beta-WB (Cmcm), Ga substituting for B, 1 in 14 by r2SCAN → substitution energy 3.24 eV
Ga₂AlBP₄ (P3m1), Se_P (next to 1 Al and 3 Ga), 1 in 16 by r2SCAN+rVV10 → substitution energy 0.77 eV
MgPdCuO4 (Imma), Zn substituting for Cu, 1 in 4 by SCAN+rVV10 → total magnetic moment per cell 3 μ_B, largest single-site spin moment (m_max) 0.683 μ_B
Pt₂NiAg(11-20) slab (R-3m), 6.8 Å film by HSE06 → net magnetic moment μ 0.49 μ_B/atom
Pd₂₅Ge₉ (P-3), Al_Ge (8-fold site), 1 in 9 by PET-OMat-S (machine-learned potential) → substitution energy -0.70 eV
VRh2Ga (P4/mmm) by PBEsol → average volume per atom 13.3 Å³ per atom
Ba₂Ir₃O₈ (C2/m), F_O (site 2 of 3), 1 in 16 by vdW-DF (remark: doubtful: the average over energy may be far from the value at the Fermi level itself, and can even change the other way) → near-Fermi-level density of states (DOS, window half-width ≈ 0.4 eV) 0.414 states/eV per atom
CdHg3Se4 (I-42m) by PBEsol → ΔHf -0.29 eV atom⁻¹
Ba2ScP2 (C2/c), neutral N interstitial, 30-atom cell by BLYP → near-Fermi-level density of states (DOS, window half-width ≈ 0.4 eV) 0.594 states/eV per atom
MgTl₂SiTe₄(100) slab (I-42m), 4.2 Å film by HSE06 → calculated lowest direct bandgap 1.471 eV
dihafnium silicide (Hf₂Si) (I4/mcm), As_Si, 1 in 8 by PET-OMat-S (machine-learned potential) → substitution energy -0.28 eV
ordered In₀.₅Ga₀.₅P₀.₅Sb₀.₅(100) slab (Pmm2), 14.7 Å film by r2SCAN → E_surf 0.39 J/m²
SnGeIn4Se8 (R3m), neutral Ge-on-Se antisite (next to 3 In and 1 Sn), 28-atom cell by r2SCAN → near-Fermi-level density of states (DOS, window half-width ≈ 0.4 eV) 0.160 states/eV per atom
LaAu₂Zn₂(100) slab (I4/mmm), 4.1 Å film by r2SCAN+SOC (remark: doubtful: it includes the strain energy of another functional's geometry) → E_surf 1.14 J/m²
Co2Ru4Ni6Cu3 (C2/m) by HSE06 (remark: doubtful) → average volume per atom 12.3 Å³ per atom
TiV₃(001) slab (Cmcm), 8.4 Å film by MVS → near-Fermi-level density of states (DOS, window half-width ≈ 0.2 eV) 1.303 states/eV per atom